Compound & Space group & Case & Theory & Remark & Surface energy γ [J m-2] \\
\hline
PbHf3O8 & P-42m & (111) surface plane & DFT (r2SCAN) & perhaps lowered by a distortion & 1.3 \\
Cu3Pt2AlIr6S16 & I-42m & (100) surface plane & DFT (r2SCAN) & - & 0.9 \\
HgSnGeAs2 & Imma & (107) surface & r²SCAN+rVV10 & - & 0.4 \\
MgAl2SiN4 & Pmn2_1 & (120) surface plane & r²SCAN+rVV10 & - & 2.4 \\
LiCu3Ga4S8 & P-4 & (110) surface plane & DFT (r2SCAN) & - & 0.6 \\
Ba2ZnTeO6 & Fm-3m & (110) surface plane & r²SCAN+rVV10 & - & 1.3 \\
Pt5Cd4In8 & Amm2 & (051) surface plane & DFT (r2SCAN) & - & 0.8 \\
CdBr3Cl2 & P-1 & (-122) surface plane & r²SCAN+rVV10 & may be polar & 0.3 \\
RbCo3Ru4O12 & Im-3 & (100) surface & DFT (r2SCAN) & - & 1.3 \\
LuCoC & P2_1/c & (210) surface plane, spin-paired calculation & DFT (PBEsol) & - & 1.7 \\
Cs2RbK6P3 & Pmmn & (010) surface plane & DFT (r2SCAN) & - & 0.3 \\
WFe2CoP2 & Pmn21 & (110) surface & DFT (r2SCAN) & - & 2.0 \\
Li3CuTe2 & P-4m2 & (001) surface plane & r²SCAN+rVV10 & - & 0.4 \\
Tb6Al3Sb & Pmc21 & (010) surface & DFT (r2SCAN) & - & 1.2 \\
Cs2RbAg3Bi2 & R-3m & (0001) surface plane & DFT (r2SCAN) & may be polar & 0.3 \\
Ni2SbTe & P-6m2 & (10-11) surface, no spin & DFT (r2SCAN) & - & 0.7 \\